Simulation summary

Crystal, Space group, Case, Functional, "Formation energy of a 5 nm particle, from slabs that a learned potential relaxed and DFT didn't [eV per atom]"
Ti4Tl2O9, C2/m, -, "r²SCAN+rVV10, with faces that a learned potential relaxed and DFT didn't", -2.808
NiAs-type MgTe, P63/mmc, -, "r²SCAN+rVV10, with faces that a learned potential relaxed and DFT didn't", -0.894
Mn2SiN3, Cmc21, -, "r²SCAN, with faces that a learned potential relaxed and DFT didn't", -0.668
Mo3Sb, Pm-3n, -, "r²SCAN, with faces that a learned potential relaxed and DFT didn't", 0.399
BiHf6Te, P4/mmm, face: (0 0 1), "r²SCAN, with faces that a learned potential relaxed and DFT didn't", 0.049
GeSi4P5, P42/m, -, "r²SCAN, with faces that a learned potential relaxed and DFT didn't", 0.006
Mg4Te3Se, R32, -, "r²SCAN+rVV10, with faces that a learned potential relaxed and DFT didn't", -0.897
Ga2GeO5, Pnnm, -, "r²SCAN, with faces that a learned potential relaxed and DFT didn't", -1.877
Nd4Si2O7S3, I41/amd, face: (0 0 1), "r²SCAN, with faces that a learned potential relaxed and DFT didn't", -3.000
AuCo2Se4, Fd-3m, -, "r²SCAN+rVV10, with faces that a learned potential relaxed and DFT didn't", -0.140
SrSi(BO3)2, Ibam, -, "r²SCAN, with faces that a learned potential relaxed and DFT didn't", -2.838
Zn13La2Ba2, I4/mmm, -, "r²SCAN+rVV10, with faces that a learned potential relaxed and DFT didn't", -0.126
V16SnS24, P-1, -, "r²SCAN, with faces that a learned potential relaxed and DFT didn't", -1.106
HfZn2Sr4BaN6, P4/nmm, -, "PBEsol, with faces that a learned potential relaxed and DFT didn't", -0.723
W6La2BaSi6C3, P4/mmm, -, "r²SCAN, with faces that a learned potential relaxed and DFT didn't", -0.093
Y3C, C2/m, -, "r²SCAN+D4, with faces that a learned potential relaxed and DFT didn't", -0.025
ZnSb2O4, Pbcm, -, "r²SCAN+rVV10, with faces that a learned potential relaxed and DFT didn't", -1.410
lithiated spinel VLiO2, -, face: (3 1 0), "r²SCAN, with faces that a learned potential relaxed and DFT didn't", -2.448
CsTi3O6, C2/m, -, "r²SCAN, with faces that a learned potential relaxed and DFT didn't", -3.041
RuVSi, Pnma, face: (1 1 2), "r²SCAN, with faces that a learned potential relaxed and DFT didn't", -0.286
Cs2S3O10, C2/c, -, "r²SCAN+rVV10, with faces that a learned potential relaxed and DFT didn't", -1.665
NbLiRb2Te4, Fddd, -, "r²SCAN+rVV10, with faces that a learned potential relaxed and DFT didn't", -0.872
RbSi5P3, Pmmn, -, "r²SCAN+rVV10, with faces that a learned potential relaxed and DFT didn't", -0.141